monoclinic HfO2 [P21/c], Re on Hf's site, net spin 1 μB at charge +2 and 2 μB at charge +1
functional: HISS
remark: such values missed their lab check
vertical emission energy for radiative capture of an electron by the defect in charge state +2: 3.37 eV
vertical photoionisation energy for electron release from charge state +1: 5.50 eV